DFT results

Au3In3PdSn2 in P3m1, Cd_{Sn} (10-fold site), 1 of 8 replaced | r²SCAN (remark: doubtful) | substitution energy -0.27 eV
NiO6SrTe(11-20) slab in P312, film 10.0 angstroms in thickness | HISS (remark: doubtful: the cells may be in different spin or electronic states, so their differences needn't come from the stated change) | computed band gap 2.87 eV
RuCo2Cu2Al5 in Amm2 | HSE06 (remark: doubtful) | volume 12.7 Å³ per atom
ordered Cd0.4Zn0.6S0.8Se0.2(100) slab in Imm2, film 7.9 angstroms in thickness | r²SCAN | ionization potential 6.12 eV
Ti5CuSb2 in C2/c, Zn substituting for Cu, 1 in 4 | OFR2 | density of states within about 0.4 eV of the Fermi level 1.087 states/eV per atom
AgGa3Ge4Sr2 in P-4m2, neutral Va_{Ga} (5-fold site), 30-site supercell | r²SCAN | mean outward shift of the defect site's first shell of neighbours -0.244 Å | largest shift of a host atom 0.277 Å
BiLa2O5 in P1 | PBEsol0 | computed widest gap near the Fermi level 2.780 eV | computed gap between filled and empty levels 2.780 eV
CuNbPt, thin film exposing the (11-20) face, thickness ≈ 9 Å | HSE06 | density of states within about 0.2 eV of the Fermi level 0.678 states/eV per atom
Ga2Hf(100) slab in Cmmm, film 7.9 angstroms in thickness | r²SCAN | computed band gap 0.00 eV
fcc Ir in Fm-3m, Ta substituting for Ir, 1 in 27 | OFR2 (remark: doubtful: it includes the strain energy of another functional's geometry) | substitution energy -2.51 eV
PdRh2Sc4Zn in R-3m, neutral Rh_{Pd}, 32-site supercell | GAM | density of states within about 0.4 eV of the Fermi level 0.663 states/eV per atom
Ge3PtTe4Y8 in R-3m, neutral Va_{Te} (site 2 of 2), 32-atom supercell, elemental reference states | r²SCAN | formation energy 4.15 eV
Cu2Sb3(10-10) slab in R-3c, film 8.1 angstroms in thickness | HSE06 | density of states within about 0.2 eV of the Fermi level 0.331 states/eV per atom
elpasolite CrF6K2Na(110) slab, film 8.8 angstroms in thickness | HISS (remark: doubtful: it includes the strain energy of another functional's geometry) | surface energy 0.48 J/m²
Au5Ca6Pd(010) slab in Cmmm, film 15.1 angstroms in thickness | r2SCAN+SOC | computed band gap 0.00 eV
Cu11Ga3 in Pm, Si_{Ga} (site 1 of 2), 1 of 6 replaced | GGA-PBEsol | density of states within about 0.4 eV of the Fermi level 0.296 states/eV per atom
MgAu2Sn in Fm-3m | r²SCAN | formation energy -0.27 eV per atom
ordered Hf0.5Zr0.25Ti0.25N in P4/mmm, B_{N} (next to 4 Hf and 2 Zr), 1 of 16 replaced | HSE06 | substitution energy 2.29 eV
Ir8Mn in I4/mmm, Ni_{Ir} (next to 10 Ir and 2 Mn), 1 of 24 replaced | PET-OMat-S (machine-learned potential) | substitution energy 0.21 eV
PdAu2In in P4/mmm | LDA | density of states within about 0.4 eV of the Fermi level 0.405 states/eV per atom
HfS2SnTe2 in P2/m | rev-vdW-DF2 | volume 27.2 Å³ per atom
ordered Hf0.25Zr0.25Ti0.5N in R-3m, O_{N} (next to 3 Hf and 3 Ti), 6.25% O doping | PBEsol+DMFT | largest lasting moment of a d shell in the paramagnet 0.126 μB | largest instantaneous moment of a d shell 1.441 μB
AlAu5, thin film exposing the (10-10) face, thickness ≈ 13 Å, indexed as {11-20} in the underlying hexagonal cell, Hg substituted for the outermost Au | r²SCAN | density of states within about 0.2 eV of the Fermi level 0.317 states/eV per atom
NbNi2Sn in Fm-3m, (110) surface, 10.8 Å film | LDA | density of states within about 0.2 eV of the Fermi level 0.598 states/eV per atom